DFT results

At the PET-OMat-S (machine-learned potential) level, Eu substituting for Sr in Sr2Ir3Rh in R-3m, no. 166 (1/8 substitution) shows a substitution energy of -0.82 eV.
At the DFT-r2SCAN level, the (001) surface of Pd6AuIn5 in Immm (6.8 Å film) shows a work function of 4.49 eV.
According to DFT-r2SCAN, Cd substituting for Pd in Au2PdSn in I-4m2, no. 119 (1/8 substitution) has a substitution energy of 0.34 eV.
According to DFT-HSE06, HfTiO in P2/m has a calculated band gap of 0.00 eV.
At the v2-sregTM level, a (10-11)-oriented film of IrPd2Sn4 (thickness t ≈ 11 Å (ordered-cell indices)) shows a work function of 4.35 eV.
At the rSCAN level, the (010) surface of MgSn5Te6 in C2/m (19.8 Å film) shows a calculated smallest direct gap of 0.536 eV.
According to DFT-r2SCAN, a neutral N interstitial defect in TiVGe in I4/mmm, no. 139 (30-site supercell) has a largest shift of a host atom of 0.162 Å.
At the MACE-MPA-0 (machine-learned potential) level, the (100) surface of La3CoBi in I4/mcm (3.7 Å film) (remark: doubtful) shows a surface energy of 0.76 J/m2.
At the DFT-r2SCAN level, Mg2RhAl3 (10-10) in P6_3/mmc, no. 194 (9.1-Å-thick slab) shows a surface energy of 1.01 J/m2.
At the r2SCAN+D3(BJ)-ATM level, P substituting for Se in MgZnSeTe in R3m (1 in 16) shows a substitution energy of 2.64 eV.
At the MS-PBEl level, Se substituting for As in GaAlNAs in P222_1, no. 17 (1/8 substitution) (remark: doubtful: it includes the strain energy of another functional's geometry) shows a substitution energy of -0.79 eV.
At the MVS level, the (110) surface of K2NaIrH6 in Fm-3m (8.5 Å film) shows an electron affinity of 1.63 eV.
At the DFT-HSE06 level, LaTiGe (100) in P4/nmm, no. 129 (4.1-Å-thick slab) shows a calculated band gap of 0.00 eV.
According to DFT-r2SCAN, scheelite samarium vanadate has a density of states within about 0.4 eV of the Fermi level of 0.481 states/eV per atom, a spin polarisation near the Fermi level of 99.99 % and a largest spin moment on one atom of 4.960 μB.
According to DFT-PBEsol, a neutral vacancy on the Fe sublattice in GdFeSi in P4/nmm, no. 129 (24-site supercell) has a mean outward shift of the defect site's first shell of neighbours of -0.096 Å and a largest shift of a host atom of 0.120 Å.
According to PET-MAD-S 1.6 (machine-learned potential), IrPt8 in I4/mmm, no. 139 has a bulk modulus of 231 GPa.
At the DFT-HSE06 level, Te substituting for Al in scandium aluminate perovskite (1/8 substitution) shows a lattice constant a of 5.255 Å, a lattice constant b of 7.618 Å, a lattice constant c of 4.924 Å, a mean distance from the doped site to its 6 nearest neighbours of 2.199 Å and a change in volume per atom of 6.498 %.
At the rVV10 level, a two-dimensional structure of ZrTeS4 in P2/m, no. 10 (2 layers thick) shows a calculated band gap of 1.21 eV.
At the HSE12s level, InGa2 in Fd-3m, no. 227 (remark: doubtful) shows a density of states within about 0.4 eV of the Fermi level of 0.443 states/eV per atom.
At the DFT-PBEsol level, Zn substituting for Ni in UNiSn in F-43m, no. 216 (1/8 substitution) shows a lattice constant a of 6.327 Å, a mean distance from the doped site to its 8 nearest neighbours of 2.803 Å and a change in volume per atom of 1.498 %.
According to HISS, the (100) surface of Ag8Al in I4/mmm (12.8 Å film) (remark: doubtful) has a work function of 4.04 eV.
At the DFT-r2SCAN level, HfNbSn in I4/mmm, no. 139 shows a density of states within about 0.2 eV of the Fermi level of 0.452 states/eV per atom.
According to DFT-HSE06, Sc5MoN6 (010) in C2/m, no. 12 (9.3-Å-thick slab) has a work function of 2.32 eV.
According to DFT-PBEsol, Co5Cu2 in R-3m, no. 166 has a density of states within about 0.2 eV of the Fermi level of 0.900 states/eV per atom, a spin polarisation near the Fermi level of -63.56 %, a shear modulus (Hill average) of 96.88 GPa, a Young's modulus (Hill average) of 252.7 GPa, an elastic constant C11 of 389.0 GPa and an elastic constant C12 of 158.2 GPa.
According to DFT-HSE06, W substituting for Te in alpha-tellurium dioxide in P4_12_12, no. 92 (1/8 substitution) (remark: doubtful) has a substitution energy of -0.89 eV.
At the DFT-r2SCAN level, the (110) surface of ThSi2-type YSi2 in I41/amd (8.3 Å film) shows a work function of 3.85 eV. Experiment gives YSi2 (phase not stated) a work function of 3.26 eV.
At the DFT-PBEsol level, a neutral vacancy on the Mg sublattice in CaMg4Sn3 in P4/mmm, no. 123 (32-site supercell) shows a density of states within about 0.4 eV of the Fermi level of 0.259 states/eV per atom.
According to DFT-HSE06, MgNiO3 (0001) in R-3, no. 148 (4.5-Å-thick slab) has an ionization energy of 5.65 eV.
According to r2SCAN+D3(BJ), CsNaPH (11-20) in P3m1, no. 156 (10.2-Å-thick slab) has a surface energy of 0.43 J/m2.
At the r2SCAN+rVV10 level, Co3Cu in R-3m, no. 166 shows a density of states within about 0.2 eV of the Fermi level of 0.686 states/eV per atom, a mean Fermi velocity of 4.201 10⁵ m/s, a spin polarisation near the Fermi level of -61.68 % and a largest spin moment on one atom of 1.908 μB.
According to DFT-HSE06, Fe substituting for Si (site 2 of 2) in kyanite (Al2SiO5) (1/4 substitution) has a lattice constant a of 5.580 Å, a lattice constant b of 7.148 Å, a lattice constant c of 7.948 Å, a mean distance from the doped site to its 4 nearest neighbours of 1.774 Å and a change in volume per atom of 2.009 %.
At the DFT-HSE06 level, Ca substituting for Y (12-fold site) in Y3Cu4Si4 in C2/m, no. 12 (1/9 substitution) shows a density of states within about 0.4 eV of the Fermi level of 0.209 states/eV per atom.